Simulation summary

compound  case  method  calculated minimum direct energy gap [eV]
SnBiSbTe4  sheet, two layers, parallel, Te over Bi  r²SCAN+rVV10  0.683